DFT results

Calculations on SiHCl3 adsorbed on fluorinated β-Ga2O3(010), with 2.9 terminal F and 8.7 bridging F per nm² (coverage 0.73 per nm², intact) with r2SCAN+rVV10 (remark: the surface is metastable, as it has a lower form; at best metastable, as a reacted form is lower in r2SCAN+rVV10) yield a d<sub>min</sub>(Cl_ads-Ga_surf) of 2.42 Å, a d<sub>min</sub>(Si_ads-F_surf) of 1.77 Å, a largest Δr(Si–Cl) upon adsorption of 0.174 Å and a largest Δr(Si–H) upon adsorption of 0.005 Å.